Simulation summary

PBEsol gives Nb on the Ti site (Nb_Ti) (site 1 of 2) in HfO8Ti3 (C222, No. 21) (1 in 9) a substitution energy of 1.48 eV.
PBE+D3(BJ) gives Cl on the Te site (Cl_Te) (site 1 of 4) in Pd2Se2Te4Ti (P3m1, No. 156) (1 in 16) a substitution energy of -0.74 eV.